crystal  space group  case  method  remark  result
Ga4SnSb2Se  I-42m  -  HSE06 hybrid DFT  -  computed Eg 0.58 eV
EuInN  Cmcm  -  r2SCAN meta-GGA  -  mass density 8.15 g/cm3; energy relative to competing phases 23 meV per atom; E_coh per atom 3.88 eV atom⁻¹; density of states at the Fermi energy 0.22 per eV per atom
Ba3InN  C2/m  -  r²SCANh  -  mean atomic volume 36.4 Å³ per atom
Sc4TaN5  C2/m  -  r²SCAN+rVV10  -  formation energy from the elements -2.12 eV atom⁻¹
NaCrTe2  P-3m1  -  r2SCAN meta-GGA  -  incompressibility 39 GPa
Cd4BeSe5  I-4  -  r2SCAN meta-GGA  -  mean atomic volume 26.0 Å³ per atom
TbNiGa4  Cmcm  interstitial N  r2SCAN meta-GGA  4f moments left out  binding energy for single-N insertion -0.21 eV; ΔV_rel(N_i) 12.9 Å^3; change in total magnetic moment of the cell on adding one N atom 0.00 Bohr magnetons
LiAg7Ge4Se4S8  P1  -  r²SCANh  -  formation energy from the elements -0.40 eV atom⁻¹
In3GaSb4  P-43m  -  r²SCAN+rVV10  -  computed min. direct gap 0.11 eV
CsCl-type LaCd  -  -  r2SCAN meta-GGA  -  max. atomic moment 0.21 Bohr magnetons; volume magnetization μ0M 0.09 T; unsigned degree of spin polarisation at EF 33 %; energy of the lowest non-ferromagnetic order relative to the ferromagnetic state 14 meV per magnetic atom
BaPt(AsO4)2  C2/m  -  evGW0 from r²SCAN  -  lowest direct quasiparticle bandgap at the evGW₀ level 4.46 eV
Cd2TeI3  P21/c  -  r²SCAN+D4  -  net magnetic moment μ 0.00 Bohr magnetons per atom
SrGeTeO6 (10-12) surface  P312  -  r2SCAN meta-GGA  may be polar  E_surf 1.07 J m-2
ZrRh3Zn2  P-3m1  -  r2SCAN meta-GGA  -  computed Eg 0.00 eV
AgPbBr3  Cmcm  -  r²SCAN+rVV10  -  net magnetic moment μ 0.00 Bohr magnetons per atom
Sc3NiSi3  C2/m  -  r²SCAN+rVV10  -  mass density 3.98 g/cm3; energy relative to competing phases -1 meV per atom; E_coh per atom 5.48 eV atom⁻¹; density of states at the Fermi energy 0.46 per eV per atom
YPtGe (210) surface  Pnma  -  r2SCAN meta-GGA  -  work function φ 3.78 eV
Rb2Be2Si2O7  Pnn2  -  r2SCAN meta-GGA  -  hydrogenic donor ionization energy ED 303.87 meV; donor Bohr radius 4.5 Å; ε_static (point-charge screening) 5.9
Cu7Ag  Pmmm  cobalt interstitial  r2SCAN meta-GGA  for that concentration alone, with the framework broken  binding energy for single-Co insertion -2.07 eV
GaAl7Ta16O48  Fmmm  -  r2SCAN meta-GGA  -  modulus of rigidity 127 GPa; modulus of elasticity in tension 326 GPa
LaCo2GeC  Cmcm  -  r2SCAN meta-GGA  -  max. atomic moment 0.76 Bohr magnetons; volume magnetization μ0M 0.00 T; unsigned degree of spin polarisation at EF 0.00 %; energy of the lowest non-ferromagnetic order relative to the ferromagnetic state -14 meV per magnetic atom
Cu5Au6  I4/mmm  -  r2SCAN meta-GGA  -  average vacancy-set energy 0.59 eV
Sm2PtO4  Cmce  -  r2SCAN meta-GGA  -  incompressibility 161 GPa
SrCu4Zn8  I4/mmm  -  r2SCAN meta-GGA  -  mass density 7.42 g/cm3; energy relative to competing phases 50 meV per atom; E_coh per atom 2.38 eV atom⁻¹; density of states at the Fermi energy 0.40 per eV per atom
NaFe3O5  Cmcm  elements: metals  r²SCAN+U  -  minimum site-exchange energy of two unlike atoms 1.45 eV
Sr6Cu3N5  P42mc  sodium interstitial  r2SCAN meta-GGA  -  ΔV_rel(Na_i) 14.0 Å^3; change in total magnetic moment of the cell on adding one Na atom 0.00 Bohr magnetons
SbPO2F6  P-1  (110) surface  r²SCAN+rVV10  -  E_surf 0.15 J m-2
cubic perovskite ScRh3B (211) surface  -  -  r²SCAN+rVV10  -  work function φ 4.38 eV
Sr3Cu4Ge4  Immm  (001) surface  r2SCAN meta-GGA  -  E_surf 0.76 J m-2
Ti16Fe15Ge  Fm-3m  -  r2SCAN meta-GGA  the magnetic order is undecided  net magnetic moment μ 0.23 Bohr magnetons per atom
Ti4CoBi2  I4/mcm  -  r2SCAN meta-GGA  -  incompressibility 86 GPa
TiTaSe  P4/nmm  -  r²SCAN+rVV10  -  formation energy from the elements -0.54 eV atom⁻¹